First-principles data

Within B2GP-PLYP-D3(BJ)//ωB97X-D3(BJ), the gas-phase dissociative ionization e⁻ + dmbd → CH3C(CH2)CCH2⁺ + CH3 + 2 e⁻ (parent molecule: 2,3-dimethyl-1,3-butadiene) (remark: this method's mean absolute error is over its lab check's limit) is found to have a thermochemical onset at 0 K of 10.99 eV.

Within PBE0-D3(BJ)//ωB97X-D3(BJ), the gas-phase dissociative electron attachment e⁻ + In(EtCp)Me2 → In(EtCp)Me⁻ (rearranged) + CH3 (remark: not checked against measurements) is found to have a thermochemical onset at 0 K of 0.73 eV.

Within ωB97M-V//ωB97X-D3(BJ), the gas-phase dissociative electron attachment e⁻ + HfEt(NMe2)2 → HfEt(NMe2)⁻ + NMe2 (remark: not checked against measurements) is found to have a thermochemical onset at 0 K of 3.65 eV.

the gas-phase dissociative electron attachment e⁻ + PH2Br → PHBr⁻ + H was studied in ωB97M-V//ωB97X-D3(BJ) (remark: not checked against measurements), where its thermochemical onset at 0 K equals 1.69 eV.

the gas-phase DEA reaction CoCl(CO)2 + e⁻ → Co(CO)2⁻ + Cl was studied in ωB97M-V//ωB97X-D3(BJ) (remark: not checked against measurements; a ground state's spin is unsure; spin-contaminated), where its thermochemical onset at 0 K equals 3.27 eV.

electron-impact cracking of NiOI gas to NiI⁺ + O + 2e⁻ was studied in r2SCAN-D4//ωB97X-D3(BJ) (remark: not checked against measurements; a ground state's spin is unsure), where its thermochemical onset at 0 K equals 12.16 eV.

Within PBE0-D3(BJ)//ωB97X-D3(BJ), the gas-phase dissociative electron attachment e⁻ + AlH2(OH) → AlH(OH)⁻ + H (remark: not checked against measurements) is found to have a thermochemical onset at 0 K of 2.39 eV.

the gas-phase ion-pair formation e⁻ + EtCOOH → CH2C(O)OH⁻ + CH3⁺ + e⁻ (parent molecule: propionic acid) was studied in PBE0-D3(BJ)//ωB97X-D3(BJ) (remark: not checked against measurements), where its thermochemical onset at 0 K equals 11.93 eV.

the gas-phase electron-impact dissociative ionization AlHF + e⁻ → F⁺ + AlH + 2e⁻ was studied in r2SCAN-D4//ωB97X-D3(BJ) (remark: not checked against measurements), where its thermochemical onset at 0 K equals 23.08 eV.

Within ωB97M-V//ωB97X-D3(BJ), the gas-phase ion-pair formation e⁻ + TeH(tBu) → Te(tBu)⁺ + H⁻ + e⁻ (remark: not checked against measurements) is found to have a thermochemical onset at 0 K of 9.92 eV.

Within CCSD(T)//ωB97X-D3(BJ), the gas-phase ion-pair formation e⁻ + NbO(OH)2 → NbO(OH)⁺ + OH⁻ + e⁻ (remark: not checked against measurements; some of this molecule's thresholds have a large triples correction) is found to have a thermochemical onset at 0 K of 10.91 eV.

gas-phase dissociative attachment (e + CoF(CO)3 → CO + CoF(CO)2⁻) was studied in B2GP-PLYP-D3(BJ)//ωB97X-D3(BJ) (remark: not checked against measurements; a ground state's spin is unsure; spin-contaminated), where its thermochemical onset at 0 K equals -0.59 eV.

Within PBE0-D3(BJ)//ωB97X-D3(BJ), electron-impact cracking of GeF4 gas to GeF3⁺ + F + 2e⁻ (remark: not checked against measurements) is found to have a thermochemical onset at 0 K of 15.23 eV.

the gas-phase ion-pair formation e⁻ + TeH(SMe) → Te(SMe)⁺ + H⁻ + e⁻ was studied in ωB97M-V//ωB97X-D3(BJ) (remark: not checked against measurements; a ground state's spin is unsure), where its thermochemical onset at 0 K equals 9.98 eV.

the gas-phase dissociative electron attachment e⁻ + SiCl3(StBu) → SiCl2(StBu) + Cl⁻ was studied in r2SCAN-D4//ωB97X-D3(BJ) (remark: not checked against measurements), where its thermochemical onset at 0 K equals 0.90 eV.

the gas-phase ion-pair formation e⁻ + AlH3(OMe2) → AlH2(OMe2)⁺ + H⁻ + e⁻ was studied in PBE0-D3(BJ)//ωB97X-D3(BJ) (remark: not checked against measurements), where its thermochemical onset at 0 K equals 8.28 eV.